Calculated properties

At the DFT (PBE) level, monoclinic ordered Hf0.25Ti0.75N (C2/m, no. 12) ((100) biaxial strain, ε = -3%) shows a D(E) averaged from about 0.2 eV below to about 0.2 eV above E_F of 0.402 states/eV per atom, a strain-induced change in total energy of 30.48 meV atom⁻¹ and an average in-plane stress (tensile positive) of -16.55 GPa.
At the GFN1-xTB (tight binding) level, tetragonal CGeSi2 (P-4m2, no. 115) ((001) biaxial strain, ε = -2%) shows a D(E) averaged from about 0.2 eV below to about 0.2 eV above E_F of 0.145 states/eV per atom, a strain-induced change in total energy of 8.854 meV atom⁻¹ and an average in-plane stress (tensile positive) of -4.283 GPa.
According to WC, trigonal palladium ditelluride (PdTe2) (P-3m1, no. 164) has a D(E) averaged from about 0.2 eV below to about 0.2 eV above E_F of 0.477 states/eV per atom and an average Fermi velocity of 6.895 10⁵ m/s.
According to DFT (PBE), orthorhombic hafnium vanadium oxide (HfV2O6) (C222, no. 21) ((100) biaxial strain, ε = -1%) has a D(E) averaged from about 0.2 eV below to about 0.2 eV above E_F of 0.241 states/eV per atom, an electron spin polarization in an energy window around E_F of 97.81 %, a largest atomic spin magnetic moment of 0.939 μ_B, a strain-induced change in total energy of 1.173 meV atom⁻¹ and an average in-plane stress (tensile positive) of -0.827 GPa.
According to BLYP, Ta (Fm-3m) has a D(E) averaged from about 0.2 eV below to about 0.2 eV above E_F of 1.256 states/eV per atom and an average Fermi velocity of 5.563 10⁵ m/s.
At the rev-vdW-DF2 level, tetragonal manganese iron selenide (MnFeSe2) (P-4m2, no. 115) shows a D(E) averaged from about 0.2 eV below to about 0.2 eV above E_F of 0.859 states/eV per atom, an average Fermi velocity of 2.406 10⁵ m/s, an electron spin polarization in an energy window around E_F of 7.00 % and a largest atomic spin magnetic moment of 1.682 μ_B.
According to DFT (PBE), TiAl (P-6m2) has a D(E) averaged from about 0.2 eV below to about 0.2 eV above E_F of 1.185 states/eV per atom, an average Fermi velocity of 3.021 10⁵ m/s, an electron spin polarization in an energy window around E_F of -15.12 %, a largest atomic spin magnetic moment of 0.220 μ_B and a ΔE relative to the CuPt-type structure of -62.05 meV atom⁻¹.
At the DFT (LDA) level, trigonal AsIrPPb (P3m1, no. 156) ((0001) biaxial strain, ε = +1%) shows a D(E) averaged from about 0.2 eV below to about 0.2 eV above E_F of 0.413 states/eV per atom and an average Fermi velocity of 6.472 10⁵ m/s.
At the DFT (r2SCAN) level, cubic ruthenium germanide (Ru3Ge) (Pm-3m, no. 221) shows a D(E) averaged from about 0.2 eV below to about 0.2 eV above E_F of 1.679 states/eV per atom and an average Fermi velocity of 2.621 10⁵ m/s.
According to DFT (r2SCAN), trigonal intermetallic MnRuCo2Pb2 (P-3m1, no. 164) has a D(E) averaged from about 0.2 eV below to about 0.2 eV above E_F of 0.457 states/eV per atom, an electron spin polarization in an energy window around E_F of 12.70 % and a largest atomic spin magnetic moment of 3.754 μ_B.
According to DFT (r2SCAN), cubic perovskite cadmium zirconate has a D(E) averaged from about 0.2 eV below to about 0.2 eV above E_F of 0.179 states/eV per atom.
At the optB86b-vdW level, tetragonal intermetallic MnFePd6 (P4/mmm, no. 123) (lattice parameters set to MnFeNi6 values) shows a D(E) averaged from about 0.2 eV below to about 0.2 eV above E_F of 0.777 states/eV per atom, an electron spin polarization in an energy window around E_F of -7.71 % and a largest atomic spin magnetic moment of 3.236 μ_B.